DFT results

RhIr6V in P4/mmm, #123, substitutional tungsten impurity at the vanadium site (W_V), 1 in 4 | MS0 | average DOS within approximately ±0.4 eV of the Fermi level 0.876 states/eV per atom
Sr2TaNO3 in Cmcm | MACE-MPA-0 (machine-learned potential) | formation energy per atom -2.65 eV/atom